Computed values

Compound	System	Functional	Remark	Triplet energy relative to the quintet [kJ/mol]	Energy of the broken-symmetry singlet relative to the quintet [kJ/mol]
gaseous Fe(dmap)2	dmap: 1-dimethylamino-2-propoxo	r2SCAN-D4//PBE0-D3(BJ)	a ground state's spin is unsure	5.3	42.5